Simulation summary

- low-density a-InGaZnO4 (ρ = 5.24 g/cm³), In atom (with a share of the trapped electrons; neighbours O at 2.13, 2.19, 2.21 and 2.29 Å; nearest metal In at 2.81 Å; 1.84 Å from the defect) at an O vacancy (charge 0; the missing O was bonded to 2 In and 1 Ga; nearest metals In at 1.7 Å, In at 1.8 Å, Ga at 2.2 Å, Ga at 2.9 Å and In at 3.4 Å): DFT-r2SCAN (remark: not checked against measurements; a learned potential made the glass; with the core hole its sign may differ) initial-state contribution to the In 1s binding energy shift from the average over In atoms in the defect-free film 0.03 eV, initial-state indium 1s core-electron binding energy minus that of the same atom without the defect 0.10 eV